formula  symmetry  case  functional  remark  result
MnGa4  R-3m  Cu(Mn), sublattice concentration 1/6  PBEsol  -  lattice constant a 7.823 Å; lattice constant c 4.790 Å; mean distance from the doped site to its 8 nearest neighbours 2.414 Å; change in volume per atom 0.821 %
cotunnite-type manganous fluoride  Pnma  Va(Mn) (q = 0), 24-atom cell, Mn-rich growth conditions  r2SCAN+rVV10  not the ground state  formation energy 4.33 eV